{"formula": "Ba3Cu4Sb4", "sg": "C2/m", "case": "(601) surface", "xc": "r2SCAN", "electron work function [eV]": 3.43}
{"formula": "Al4C2SeS", "sg": "I-4", "case": "Bi on Se's site", "xc": "r2SCAN, against HSE06's band edges", "donor ionization energy ΔED from the conduction band edge [eV]": 1.23, "acceptor transition level relative to the valence band maximum [eV]": 1.59, "deepest defect transition level, from the nearer of the VBM and CBM [eV]": 1.06, "photon energy ħω_max at the maximum of the defect emission band [eV]": 1.27, "classical capture barrier height in the configuration coordinate diagram [eV]": 1.24}
{"formula": "olivine-type LiScSiO4(010) surface", "xc": "r2SCAN", "E_surf [J/m²]": 1.12}
{"formula": "InTeS", "sg": "P21/c", "xc": "r2SCAN+rVV10", "mean atomic volume [Å³/atom]": 27.6}
{"formula": "HfZrCu2Ga2", "sg": "Pmc21", "xc": "r2SCAN", "mean surface energy of the equilibrium morphology [J/m²]": 1.81, "proportion of the equilibrium particle surface occupied by the dominant facet type [%]": 38, "flatness of the minimum-surface-energy crystal shape": 1.13, "elongation of the Wulff shape": 1.04, "sphericity (Wulff construction)": 0.95, "formation energy E_f of 5 nm NPs [eV per atom]": -0.243}
{"formula": "Pd2CdIn2(01-11) surface", "sg": "P-3m1", "xc": "r2SCAN", "remark": "on (01−11), S next to In and Pd, H to Pd", "r2SCAN energy of H2S fragments coadsorbed on neighboring sites [eV]": -0.91}
{"formula": "Ca3Au4Ga4", "sg": "Immm", "xc": "r2SCAN", "shear modulus [GPa]": 27, "elastic modulus [GPa]": 72}
{"formula": "Bi3(Se2O5)(SeO3)3F", "sg": "P21", "case": "Bi antisite on the Se site", "xc": "the study of a defect (r2SCAN, against HSE06's band edges, with one trapped carrier's self-interaction removed)", "E_f(defect) at EF = (EV + EC)/2 for the most favorable chemical potentials [eV]": 1.42}
{"formula": "Na4TiO4 (sodium orthotitanate)", "sg": "P-1", "xc": "HSE06", "computed smallest direct gap [eV]": 5.04}
{"formula": "Cu2ZnSiTe2S2", "sg": "C2", "xc": "HSE06 with spin-orbit coupling where it matters, at 300 K", "HSE06 hole DOS mass [m0]": 0.60}
{"formula": "In2TeS4(101) surface", "sg": "I4/m", "xc": "r2SCAN", "E_surf [J/m²]": 0.34}
{"formula": "KPtIn3", "sg": "Pnma", "xc": "r2SCAN+rVV10", "formation energy per atom [eV per atom]": -0.41}